Computed values

## individual tungsten adatom on the surface of monolayer 1T-PtSe<sub>2</sub>, adsorbate–surface reactions permitted
r2SCAN+rVV10 results
remark: this method missed its lab check; includes a reaction with the surface
E<sub>bind</sub> vs. free atom (> 0 if bound): 6.55 eV

## single W adatom on monolayer h-BN, non-reacted adsorption configuration
DFT-PBEsol results
remark: the same calculation in r2SCAN+rVV10 missed its lab check
E<sub>bind</sub> vs. free atom (> 0 if bound): 0.32 eV

## adsorbed Mo monomer on the p(2×2) buckled-dimer phase of clean Si(100), non-reacted adsorption configuration
rev-vdW-DF2 results
remark: the same calculation in r2SCAN+rVV10 missed its lab check
E<sub>bind</sub> vs. free atom (> 0 if bound): 4.98 eV

## Ir/W<sub>2</sub>N(001) (single adatom, clean surface, tetragonal β-Mo<sub>2</sub>N structure type), adsorbate–surface reactions permitted
r2SCAN+rVV10 results
remark: this method missed its lab check; it reacts with the surface, and a lower structure may well be missing; the slab's magnetism may be an artefact; the surface is metastable, as it has a lower form
E<sub>bind</sub> vs. free atom (> 0 if bound): 7.74 eV

## isolated Ta adatom on clean m-HfO<sub>2</sub>(-111), non-reacted adsorption configuration
DFT-PBEsol results
remark: the same calculation in r2SCAN+rVV10 missed its lab check; rests on an intact structure that is metastable against reacting with the surface
E<sub>bind</sub> vs. free atom (> 0 if bound): 3.98 eV

## one ruthenium atom adsorbed on a graphene sheet, non-reacted adsorption configuration
r2SCAN+rVV10 results
remark: this method missed its lab check
E<sub>bind</sub> vs. free atom (> 0 if bound): 1.40 eV

## a single Cu adatom on bare WC(0001), ending in W, unreacted with the surface
r2SCAN+rVV10 results
remark: this method missed its lab check
E<sub>bind</sub> vs. free atom (> 0 if bound): 3.82 eV

## single Rh adatom on clean GaN(10-10), non-reacted adsorption configuration
HSE06+D3(BJ)//r2SCAN+rVV10 results
remark: the same calculation in r2SCAN+rVV10 missed its lab check
E<sub>bind</sub> vs. free atom (> 0 if bound): 2.84 eV

## individual Ni adatom on the bare Ta-terminated (0001) face of θ-phase TaN, non-reacted adsorption configuration
DFT-PBEsol results
remark: the same calculation in r2SCAN+rVV10 missed its lab check
E<sub>bind</sub> vs. free atom (> 0 if bound): 5.66 eV

## single Cu adatom on bare C54-TiSi2(001), adsorbate–surface reactions permitted
RPBE results
remark: the same calculation in r2SCAN+rVV10 missed its lab check; may include a change of the surface itself; it reacts with the surface, and a lower structure may well be missing; the thin slab distorts; the surface is metastable, as it has a lower form
E<sub>bind</sub> vs. free atom (> 0 if bound): 3.12 eV

## single Nb atom adsorbed on Ru(0001), non-reacted adsorption configuration
DFT-PBEsol results
remark: the same calculation in r2SCAN+rVV10 missed its lab check; the program warned about an electronic state
E<sub>bind</sub> vs. free atom (> 0 if bound): 7.65 eV

## single Pd adatom on hydroxylated α-Al2O3(0001), with 15.3 bridging OH per nm², non-reacted adsorption configuration
HSE06+D3(BJ)//r2SCAN+rVV10 results
remark: the same calculation in r2SCAN+rVV10 missed its lab check; the program warned about an electronic state
E<sub>bind</sub> vs. free atom (> 0 if bound): 1.10 eV

## isolated Sn adatom on NH-terminated TiN(111) (1 ML NH on the sites of the next N layer), non-reacted adsorption configuration
DFT-PBEsol results
remark: the same calculation in r2SCAN+rVV10 missed its lab check; the program warned about an electronic state; an idealized termination
E<sub>bind</sub> vs. free atom (> 0 if bound): 2.85 eV

## single Cu atom adsorbed on Rh(111), non-reacted adsorption configuration
DFT-PBEsol results
remark: the same calculation in r2SCAN+rVV10 missed its lab check
E<sub>bind</sub> vs. free atom (> 0 if bound): 3.43 eV

## single Al atom adsorbed on Ir(111), non-reacted adsorption configuration
r2SCAN+rVV10 results
remark: this method missed its lab check
E<sub>bind</sub> vs. free atom (> 0 if bound): 4.77 eV

## single Co adatom on 4H-SiC(0001), with one H on each top Si atom, adsorbate–surface reactions permitted
r2SCAN+rVV10 results
remark: this method missed its lab check; it reacts with the surface, and a lower structure may well be missing
E<sub>bind</sub> vs. free atom (> 0 if bound): 2.37 eV

## single Cu adatom on clean ZrN(100), non-reacted adsorption configuration
DFT-PBEsol results
remark: the same calculation in r2SCAN+rVV10 missed its lab check
E<sub>bind</sub> vs. free atom (> 0 if bound): 2.35 eV

## single Sn adatom on clean AlN(10-10), non-reacted adsorption configuration
r2SCAN+rVV10 results
remark: this method missed its lab check
E<sub>bind</sub> vs. free atom (> 0 if bound): 2.85 eV

## single Mn atom adsorbed on W(110), non-reacted adsorption configuration
r2SCAN+rVV10 results
remark: this method missed its lab check
E<sub>bind</sub> vs. free atom (> 0 if bound): 3.51 eV

## single Pd adatom on α-cristobalite SiO2(101) with 4.9 single silanols per nm², non-reacted adsorption configuration
HSE06+D3(BJ)//r2SCAN+rVV10 results
remark: the same calculation in r2SCAN+rVV10 missed its lab check
E<sub>bind</sub> vs. free atom (> 0 if bound): 0.97 eV

## single Ru atom adsorbed on Pt(111), non-reacted adsorption configuration
r2SCAN+rVV10 results
remark: this method missed its lab check; includes a change of the slab's own moment; the program warned about an electronic state
E<sub>bind</sub> vs. free atom (> 0 if bound): 4.82 eV

## single Ir adatom on β-Si3N4(0001) with 6.0 Si-H and 6.0 NH per nm², adsorbate–surface reactions permitted
rev-vdW-DF2 results
remark: the same calculation in r2SCAN+rVV10 missed its lab check; it reacts with the surface, and a lower structure may well be missing
E<sub>bind</sub> vs. free atom (> 0 if bound): 4.17 eV

## single Nb adatom on a WSe<sub>2</sub> monolayer, non-reacted adsorption configuration
HSE06+D3(BJ)//r2SCAN+rVV10 results
remark: the same calculation in r2SCAN+rVV10 missed its lab check
E<sub>bind</sub> vs. free atom (> 0 if bound): 1.94 eV

## single In adatom on clean MgO(100), non-reacted adsorption configuration
r2SCAN+rVV10 results
remark: this method missed its lab check
E<sub>bind</sub> vs. free atom (> 0 if bound): 0.89 eV